First-principles data

Er2P3N7 (space group P-421m) by r2SCAN => volume 11.1 Å³/atom
MgIn4 (space group C2) by r2SCAN => volume 25.9 Å³/atom
Zn3Ga2Al3 (space group Immm) by r2SCAN => volume 15.8 Å³/atom
Y2TiRuSi2 (space group P-4m2) by r2SCAN => volume 19.4 Å³/atom
KNa3Ag2Sb2 (space group Pm) by r2SCAN+rVV10 => volume 27.8 Å³/atom
Fe2Ir3 (space group R-3m) by r2SCAN => volume 13.5 Å³/atom
La6ON5 (space group C2/m) by r2SCAN => volume 18.4 Å³/atom
Y3MgAl2 (space group P-3m1) by r2SCAN => volume 24.4 Å³/atom
YFeB2 (space group Pnma) by r2SCAN => volume 11.8 Å³/atom
RbYP4O12 (space group P21/c) by r2SCAN => volume 13.4 Å³/atom
PdSbSe4 (space group C2/m) by r2SCAN+rVV10 => volume 23.6 Å³/atom
La5AuSe8 (space group I-4) by r2SCAN+rVV10 => volume 26.2 Å³/atom
CdZrCl6 (space group P-31m) by r2SCAN+rVV10 => volume 27.5 Å³/atom
K2BaUSe4 (space group P2/m) by r2SCAN+rVV10 => volume 32.5 Å³/atom
Mg3Ni2Ge (space group Fd-3m) by r2SCAN => volume 15.3 Å³/atom
Rb2CaH2Cl2 (space group I4/mmm) by r2SCAN+rVV10 => volume 24.9 Å³/atom